{"formula": "gaseous Fe(dmbd)(CO)3⁺", "case": "doublet, cation of: tricarbonyl(2,3-dimethylbutadiene)iron", "xc": "ωB97M-V//ωB97X-D3(BJ)", "electronic energy of the quartet relative to the doublet [eV]": 0.47}